Simulation summary

[r2SCAN+rVV10] 3-hexyne adsorbed on dried amorphous SiO2, with strained, exposed Si and 1.4 free OH per nm², intact molecule, surface coverage 0.69 nm^-2 (remark: this method missed its lab check; one small patch, and a learned potential made the glass; the surface is metastable, as it has a lower form; at best metastable, as a reacted form is lower in r2SCAN+rVV10): binding energy to the surface (negative if bound) = -0.87 eV
[rev-vdW-DF2] Cu(acac)2 adsorbed on Al-terminated θ-CuAl2(001) precovered with 2.7 C2H5 per nm², 1.83 nm² cell, acac: acetylacetonate (remark: this method missed its lab check on clean surfaces; the surface itself rearranges; a bond is so stretched that an adsorbate may be little more than its pieces; it may split as it lands): ΔE_ads (negative for stable adsorption) = -4.43 eV, adsorption energy difference from the bare surface (positive if weaker) = -0.01 eV